Computed values

Formula & Symmetry & System & Theory & Remark & Result \\
\hline
TiNb2Ru3 & P-3m1 & (11-20) surface, 4.4 Å film & DFT (PBEsol) & - & surface energy γ 2.25 J/m2 \\
Cu$_2$PuSi$_2$ (100) & I4/mmm & d$_{slab}$ = 5.9 Å & DFT-LDA & not the ground state & total magnetic moment per atom 1.10 μB per atom \\
KLaTi2O6 & P4/mmm & neutral Li interstitial, 40-atom cell & mBJ & - & theoretical largest E$_g$ near the Fermi energy 2.959 eV; theoretical HOMO-LUMO energy gap ΔE$_{HL}$ 0.000 eV \\
Cr$_4$MoSc & F$\bar{4}$3m & - & HSE06 hybrid DFT & - & compression modulus 233 GPa \\
SrZn3Ga & I4mm & - & r2SCAN meta-GGA & - & lattice parameter a 4.351 angstrom; c 10.60 angstrom \\
Si$_4$GeCSn$_2$ & Pm & - & r2SCAN meta-GGA & - & formation energy per atom 0.36 eV/atom \\
ordered AlP$_{0.25}$As$_{0.25}$Sb$_{0.5}$ & Amm2 & $\mathrm{Zn_{Al}}$ (next to 2 As and 2 Sb), 1-in-24 replacement & HSE06 hybrid DFT & - & theoretical largest E$_g$ near the Fermi energy 1.051 eV; theoretical HOMO-LUMO energy gap ΔE$_{HL}$ 0.000 eV \\
zinc tungsten oxide (ZnWO$_4$) & P2$_1$/c & (010) slab, d$_{slab}$ = 7.0 Å & HSE06 hybrid DFT & doubtful: the cells may differ in a second way, such as a distortion that only some of them made, so their differences needn't come from the stated change & theoretical E$_{gap}$ 3.60 eV \\